Simulation summary

When YTeO3(NO3) (Cmce, No. 64) is calculated with r²SCAN+rVV10, the average on-site IFC (Y) is 223 N/m, the average on-site IFC (N) is 934 N/m, the average on-site IFC (Te) is 466 N/m and the average on-site IFC (O) is 303 N/m.
We ran r²SCAN+rVV10 on GeS2 (P42/nmc) and found that its average on-site IFC (Ge) is 254 N/m and its average on-site IFC (S) is 152 N/m.
We ran DFT (r2SCAN) on Ca4GeP4 (P4_2/nmc, No. 137) and found that its average on-site IFC (Ca) is 74 N/m, its average on-site IFC (Ge) is 205 N/m and its average on-site IFC (P) is 108 N/m.
We ran r²SCAN+U+rVV10 on NiCo5O12 (P-1) and found that its average on-site IFC (Ni) is 598 N/m, its average on-site IFC (Co) is 536 N/m and its average on-site IFC (O) is 265 N/m.